Computed values

[harmonic transition-state theory on optB88-vdW//rev-vdW-DF2] CH3CH(CH3)NCCH3_ads → CH3C(CH3)NCCH3_ads + H_ads on aluminum-terminated Ni2Al3(10-11) (remark: the same calculation in rev-vdW-DF2 missed its lab check on barriers): log10 of the forward rate constant in s⁻¹ at 200 °C = 2.1, log10 of the forward rate constant in s⁻¹ at 300 °C = 4.1, log10 of the forward rate constant in s⁻¹ at 400 °C = 5.5, log10(k_rev/s⁻¹) at 300 °C, per site at unit coverages = 5.3
[harmonic transition-state theory on rev-vdW-DF2] reaction Ni(tmeda)Cl2* → Ni(tmeda)Cl* + Cl* on Ni/Si-terminated NiSi(111) precovered with 5.2 CH3 per nm², 1.54 nm² cell, tmeda: tetramethylethylenediamine (remark: this method missed its lab check on clean surfaces' barriers; DFT didn't follow the whole path; may be too fast, as any rise to the separated fragments isn't counted): log10 of the forward rate constant in s⁻¹ at 200 °C = 2.5, log10 of the forward rate constant in s⁻¹ at 300 °C = 4.3, log10 of the forward rate constant in s⁻¹ at 400 °C = 5.6, log10 of the reactive sticking coefficient at 300 °C, neglecting site blocking by the layer = -8.1
[harmonic transition-state theory on RPBE//rev-vdW-DF2] splitting of surface-bound AlH(CH3)2 into surface-bound Al(CH3)2 and H on the Al/Ni-terminated (110) face of NiAl already carrying 3.2 CH2CHCH2 adsorbates per square nanometer, periodic surface cell of 0.94 square nanometres: log10 of the forward rate constant in s⁻¹ at 200 °C = 10.9, log10 of the forward rate constant in s⁻¹ at 300 °C = 11.3, log10 of the forward rate constant in s⁻¹ at 400 °C = 11.6, log10 of the reactive sticking coefficient at 300 °C, neglecting site blocking by the layer = -4.4
[harmonic transition-state theory on optB88-vdW//rev-vdW-DF2] the reaction CH3CH2I* → C2H5* + I* on Rh(111) precovered with 9.9 F per nm², 1.01 nm² cell (remark: the same calculation in rev-vdW-DF2 missed its lab check on clean surfaces' barriers): log10 of the forward rate constant in s⁻¹ at 200 °C = 9.3, log10 of the forward rate constant in s⁻¹ at 300 °C = 10.0, log10 of the forward rate constant in s⁻¹ at 400 °C = 10.4, log10(k_rev/s⁻¹) at 300 °C, per site at unit coverages = 6.7
[harmonic transition-state theory on RPBE//rev-vdW-DF2] the reaction RuCl4* → RuCl3* + Cl* on Ru/Si-terminated CsCl-type RuSi(110) precovered with 6.2 Cl per nm², 0.97 nm² cell (remark: the surface itself rearranges; the layer rearranges into a higher form than its reference, and a lower one may exist; an adsorbed state may be short-lived; the saddle has no imaginary mode on a rigid slab; the search may have missed a lower arrangement of the layer; may be too fast, as any rise to the separated fragments isn't counted; the reactant is unbound in this method, so this means little): log10 of the forward rate constant in s⁻¹ at 200 °C = 13.0, log10 of the forward rate constant in s⁻¹ at 300 °C = 13.1, log10 of the forward rate constant in s⁻¹ at 400 °C = 13.1
[harmonic transition-state theory on optB88-vdW//rev-vdW-DF2] reaction chd* → cyclo[CH2CHCHCHCHCH]* + H* on Ir(111) precovered with 2.5 Me-amd per nm², 1.61 nm² cell, Me-amd: N,N'-dimethylacetamidinate, chd: 1,3-cyclohexadiene (remark: the same calculation in rev-vdW-DF2 missed its lab check on clean surfaces' barriers; may be too fast, as any rise to the separated fragments isn't counted): log10 of the forward rate constant in s⁻¹ at 200 °C = 4.9, log10 of the forward rate constant in s⁻¹ at 300 °C = 6.3, log10 of the forward rate constant in s⁻¹ at 400 °C = 7.3
[harmonic transition-state theory on r²SCAN+rVV10//rev-vdW-DF2] reaction Ti(HCl)CpNCl* → TiCpNCl* + HCl* on N/Ti-terminated TiN(100) (remark: the same calculation in rev-vdW-DF2 missed its lab check on barriers; no saddle was found on the path; a reactant or product has no intact minimum): log10 of the forward rate constant in s⁻¹ at 200 °C = 10.6, log10 of the forward rate constant in s⁻¹ at 300 °C = 11.3, log10 of the forward rate constant in s⁻¹ at 400 °C = 11.7
[harmonic transition-state theory on optB88-vdW//rev-vdW-DF2] Zr(CH3C(CH2)CH3)Cl3_ads → ZrCl3_ads + CH3C(CH2)CH3_ads on Al-terminated D023-ZrAl3(110) (remark: the same calculation in rev-vdW-DF2 missed its lab check on barriers): log10 of the forward rate constant in s⁻¹ at 200 °C = 1.1, log10 of the forward rate constant in s⁻¹ at 300 °C = 3.3, log10 of the forward rate constant in s⁻¹ at 400 °C = 4.9, log10(k_rev/s⁻¹) at 300 °C, per site at unit coverages = 6.4